First-principles data

Task: estimate the r2SCAN ΔSCF on r2SCAN+rVV10 geometries result for a surface Zn atom (bonded to 3 O, and to N of the adsorbate; 1.4 Å below the adsorbate-free surface's top heavy atom) beside intact adsorbed pyridine on hydroxylated wurtzite ZnO(0001) with a bridging OH density of 5.6 × 10¹⁴ cm⁻² (adsorbed at a surface density of 0.92 × 10¹⁴ per cm²) (remark: the slab has an unscreened polarization field; a bond of the surface opens).
Answer: final-state (screening) part of the Zn 2p3/2 shift (relative to the substrate's own line) -0.01 eV